Within DFT (r2SCAN), Nowotny–Juza LiNZn is found to have a theoretical Kane parameter E$_{p}$ for the transition across the lowest direct bandgap of 6.77 eV and a theoretical optical absorption edge minus bandgap of 0.07 eV.
orthorhombic Br$_{2}$SSi$_{2}$ [Cmcm, #63] was studied in r²SCAN+rVV10, where its theoretical Kane parameter E$_{p}$ for the transition across the lowest direct bandgap equals 0.68 eV.
rhombohedral F$_{3}$RbSn [R3m, #160] was studied in r²SCAN+rVV10, where its theoretical Kane parameter E$_{p}$ for the transition across the lowest direct bandgap equals 3.65 eV.
TaNbO2Br4 [P1] was studied in r²SCAN+D4, where its theoretical Kane parameter E$_{p}$ for the transition across the lowest direct bandgap equals 0.00 eV.
monoclinic Sn$_{5}$Sr$_{19}$Te$_{24}$ [Pm, #6] (gap: HSE06, wavelength: 589, thickness: 500) was studied in r²SCAN+rVV10, where its theoretical Kane parameter E$_{p}$ for the transition across the lowest direct bandgap equals 1.64 eV.
trigonal BaBr$_{2}$GeSr$_{2}$ [P$\bar{3}$m1, #164] was studied in r²SCAN+rVV10, where its theoretical Kane parameter E$_{p}$ for the transition across the lowest direct bandgap equals 0.12 eV.
monoclinic ISbTe [C2/m, #12] was studied in DFT (r2SCAN), where its theoretical Kane parameter E$_{p}$ for the transition across the lowest direct bandgap equals 1.23 eV.
Within r²SCAN+rVV10, orthorhombic Na$_{2}$O$_{2}$Sn [Pbcn, #60] is found to have a theoretical Kane parameter E$_{p}$ for the transition across the lowest direct bandgap of 0.00 eV.
Within r²SCAN+rVV10, tetragonal As$_{3}$RbZn$_{4}$ [P4/mmm, #123] is found to have a theoretical Kane parameter E$_{p}$ for the transition across the lowest direct bandgap of 0.05 eV and a theoretical optical absorption edge minus bandgap of 1.07 eV.
monoclinic Cd$_{3}$O$_{8}$P$_{2}$Zn$_{2}$ [P2$_{1}$/c, #14] was studied in r²SCAN+rVV10, where its theoretical Kane parameter E$_{p}$ for the transition across the lowest direct bandgap equals 0.22 eV.
tetragonal As$_{4}$CdGe$_{2}$Zn [I$\bar{4}$, #82] was studied in DFT (r2SCAN), where its theoretical Kane parameter E$_{p}$ for the transition across the lowest direct bandgap equals 4.63 eV and its theoretical optical absorption edge minus bandgap equals 0.24 eV.
Within r²SCAN+rVV10, triclinic As$_{5}$Li$_{11}$Si$_{6}$Te$_{22}$ [P1, #1] (gap: HSE06, wavelength: 589, thickness: 30) is found to have a theoretical Kane parameter E$_{p}$ for the transition across the lowest direct bandgap of 0.10 eV.
Within r²SCAN+rVV10, trigonal F$_{6}$Tl$_{2}$Zr [P$\bar{3}$m1, #164] (gap: HSE06, wavelength: 180, thickness: 500) is found to have a theoretical Kane parameter E$_{p}$ for the transition across the lowest direct bandgap of 4.86 eV.
Within DFT (r2SCAN), monoclinic KN$_{3}$ [C2/m, #12] (gap: HSE06, wavelength: 589, thickness: 500) is found to have a theoretical Kane parameter E$_{p}$ for the transition across the lowest direct bandgap of 0.08 eV.
Within DFT (PBE), rhombohedral Cl$_{2}$IK [R$\bar{3}$m, #166] (gap: HSE06, wavelength: 589, thickness: 500) is found to have a theoretical Kane parameter E$_{p}$ for the transition across the lowest direct bandgap of 0.00 eV.
monoclinic BiIO [C2/m, #12] (gap: HSE06, wavelength: 589, thickness: 500) was studied in r²SCAN+D4, where its theoretical Kane parameter E$_{p}$ for the transition across the lowest direct bandgap equals 0.00 eV.
monoclinic Cu$_{3}$I$_{25}$Y$_{6}$ [Cm, #8] (gap: HSE06, wavelength: 589, thickness: 500) was studied in r²SCAN+rVV10, where its theoretical Kane parameter E$_{p}$ for the transition across the lowest direct bandgap equals 0.00 eV.
SbBO3 [P21] (gap: HSE06, wavelength: 589, thickness: 500) was studied in DFT (r2SCAN), where its theoretical Kane parameter E$_{p}$ for the transition across the lowest direct bandgap equals 5.35 eV.
Within DFT (r2SCAN), T2-Al$_{2}$C$_{2}$Mg [P$\bar{3}$m1, #164] is found to have a theoretical Kane parameter E$_{p}$ for the transition across the lowest direct bandgap of 3.24 eV.
Within DFT (r2SCAN), KNbMoO6 [P1] is found to have a theoretical Kane parameter E$_{p}$ for the transition across the lowest direct bandgap of 0.00 eV.
triclinic Br$_{2}$NbO [P$\bar{1}$, #2] (gap: HSE06, wavelength: 473, thickness: 500) was studied in r²SCAN+D4, where its theoretical Kane parameter E$_{p}$ for the transition across the lowest direct bandgap equals 0.07 eV.
Within r²SCAN+rVV10, monoclinic GaS [C2/m, #12] (gap: HSE06, wavelength: 589, thickness: 500) is found to have a theoretical Kane parameter E$_{p}$ for the transition across the lowest direct bandgap of 2.83 eV.
RbSnI3 [R3c] was studied in r²SCAN+rVV10, where its theoretical Kane parameter E$_{p}$ for the transition across the lowest direct bandgap equals 5.93 eV.
InGa3SeS3 [R3m] was studied in r²SCAN+rVV10, where its theoretical Kane parameter E$_{p}$ for the transition across the lowest direct bandgap equals 2.11 eV.
Within DFT (r2SCAN), triclinic Br$_{2}$NbSe$_{2}$ [P$\bar{1}$, #2] is found to have a theoretical Kane parameter E$_{p}$ for the transition across the lowest direct bandgap of 0.04 eV.
trigonal BiITe [P3m1, #156] was studied in r²SCAN+rVV10, where its theoretical Kane parameter E$_{p}$ for the transition across the lowest direct bandgap equals 0.82 eV and its theoretical optical absorption edge minus bandgap equals 0.09 eV.
Within DFT (r2SCAN), triclinic F$_{23}$Hg$_{6}$Na$_{3}$Sn$_{4}$ [P1, #1] is found to have a theoretical Kane parameter E$_{p}$ for the transition across the lowest direct bandgap of 1.83 eV.
Within r²SCAN+rVV10, orthorhombic Cl$_{3}$InSn [Cmc2$_{1}$, #36] is found to have a theoretical Kane parameter E$_{p}$ for the transition across the lowest direct bandgap of 1.37 eV.
Within r²SCAN+rVV10, rhombohedral CuF$_{2}$Li [R$\bar{3}$m, #166] is found to have a theoretical Kane parameter E$_{p}$ for the transition across the lowest direct bandgap of 0.00 eV.
rhombohedral Ag$_{6}$AsS$_{6}$Sb [R3, #146] was studied in DFT (r2SCAN), where its theoretical Kane parameter E$_{p}$ for the transition across the lowest direct bandgap equals 0.14 eV.
SnNb2O6 [C2/c] was studied in DFT (r2SCAN), where its theoretical Kane parameter E$_{p}$ for the transition across the lowest direct bandgap equals 0.27 eV.
Within DFT (r2SCAN), SiBr2 [Pnma] is found to have a theoretical Kane parameter E$_{p}$ for the transition across the lowest direct bandgap of 1.15 eV.